Computed values

LDA gives ordered Cd0.8Hg0.2Se0.2Te0.8 (space group P1) (remark: doubtful: it includes the strain energy of another functional's geometry) a ΔH_mix relative to Cd5SeTe4 (I-4) and Hg5SeTe4 (I-4) of 3.217 meV/atom.
r2SCAN predicts that Sn substituting for As (6-fold site) in BaAs2O6 (space group C2/c) (1 in 8) has a net spin magnetisation per cell of 1 Bohr magnetons and a max. atomic spin moment m_s of 0.103 Bohr magnetons.
PET-MAD-S 1.6 (machine-learned potential) predicts that a neutral N vacancy (site 1 of 2) in Hf5Al2N3 (space group R-3m) (40-atom cell, from the pure elements) has a formation enthalpy of 4.5 eV.
PBEsol gives V2W5C2N5 (space group P3m1) a density of states within about 0.4 eV of the Fermi energy of 0.321 states/eV per atom, a Voigt–Reuss–Hill shear modulus of 245.2 GPa, a Young's modulus E in the Hill approximation of 607.3 GPa, an elastic tensor component C11 of 714.7 GPa, an elastic tensor component C12 of 189.9 GPa and an elastic tensor component C13 of 207.6 GPa.
MACE-MPA-0 (machine-learned potential) predicts that CaRuO3 (space group P6_322) has a formation enthalpy of -2.0 eV/atom.
HISS predicts that a Hg-for-Al substitution (Hg_Al) (site 2 of 2) in CaAl2O4 (space group P2_1/m) (1 out of 16) has a calculated max. energy gap near E_F of 3.866 eV, a calculated energy separation between the highest filled and lowest empty states of 2.518 eV, a net spin magnetisation per cell of 1 Bohr magnetons and a max. atomic spin moment m_s of 0.307 Bohr magnetons.
TM gives Pt5Sn (space group Cmmm) a density of states within about 0.4 eV of the Fermi energy of 0.790 states/eV per atom.
HSE06 predicts that ordered In0.25Al0.75As0.25Sb0.75 (space group Cm) has a shortest interatomic distance of 2.484 Å.
r2SCAN gives a Cd-for-Zn substitution (Cd_Zn) (next to 4 S) in Zn3S2Se (space group I-4m2) (1 out of 15) a length of lattice vector a of 3.900 Å, a c of 16.52 Å, a mean dopant–neighbour distance over the 4 closest atoms of 2.521 Å and a relative change in volume per atom of 1.736 %.
r2SCAN predicts that a neutral Ir vacancy (V_Ir) in ordered Hf0.5Zr0.5Ir2Zn (space group P4/mmm) (32-atom supercell) has a density of states within about 0.4 eV of the Fermi energy of 0.247 states/eV per atom.
LDA predicts that the (110) Fe4PdNi5 surface (space group Pmmm) (thickness t = 4.1 Å) has a workfunction of 5.0 eV.
HSE06 predicts that a neutral K vacancy (V_K) (site 1 of 2) in KFeSSe (space group P2) (48-atom supercell) (remark: doubtful: the k-mesh, or the interpolation on it, may be too coarse) has a calculated max. energy gap near E_F of 1.904 eV and a net spin magnetisation per cell of 1 Bohr magnetons.
r2SCAN+SOC gives Fe substituting for Pt in fluorite-type PtSn2 (space group Fm-3m) (1 in 8) (remark: doubtful) a density of states within about 0.4 eV of the Fermi energy of 0.309 states/eV per atom.
PBEsol+DMFT predicts that C40 CrSi2 has a highest long-lived on-site d-electron moment in the paramagnetic (PM) phase of 0.053 Bohr magnetons and a largest instantaneous d-electron local moment of 1.808 Bohr magnetons.
SevenNet-0+D3(BJ) (machine-learned potential) gives a neutral interstitial O atom (O_i) in Si6CGe5 (space group C222) (24-atom host supercell, chemical potentials taken from the elemental phases) a formation enthalpy of -2.1 eV.
r2SCAN predicts that the (11-20) HfPd2P2 surface (space group P-3m1) (thickness t = 3.9 Å) has a workfunction of 4.8 eV.
r2SCAN gives Pt substituting for Ni in δ-Al3Ni2 (space group P-3m1) (1 in 12) a density of states within about 0.4 eV of the Fermi energy of 0.266 states/eV per atom.
r2SCAN+D3(BJ) gives Br substituting for S (next to 3 Nb) in NbPtS4 (space group P-3m1) (1 in 16) a length of lattice vector a of 3.500 Å, a c of 11.13 Å, a mean dopant–neighbour distance over the 3 closest atoms of 2.783 Å and a relative change in volume per atom of 1.963 %.
r2SCAN gives the (100) ordered Si0.5Ge0.5 surface (space group C2) (12.3 Å film with H-terminated surfaces) an IP of 4.9 eV.
r2SCAN+D3(BJ)-ATM predicts that the (100) surface of Ga4Al2AsSb5 (space group C2) (6.4 Å film) (remark: doubtful: it includes the strain energy of another functional's geometry) has an E_surf of 0.8 J/m².
BEEF-vdW gives the (110) Ti2TaZn surface (space group P4/mmm) (thickness t = 6.8 Å) (remark: doubtful: the cells may differ in a second way, such as a distortion that only some of them made, so their differences needn't come from the stated change) a workfunction of 4.5 eV.
r2SCAN+rVV10 gives the (100) ordered Cd0.5Zn0.5O surface (space group Pna2_1) (thickness t = 14.7 Å) an electron affinity of 5.1 eV.
HISS gives a Sn-for-Hf substitution (Sn_Hf) in Y2HfN3 (space group P-3m1) (1 out of 4) a density of states within about 0.4 eV of the Fermi energy of 0.189 states/eV per atom.
optB88-vdW gives a neutral Pd-on-Zr antisite (5-fold site) in HfZr2Pd4As4 (space group P1) (33-atom cell, from the pure elements) (remark: doubtful: it includes the strain energy of another functional's geometry) a formation enthalpy of 2.7 eV.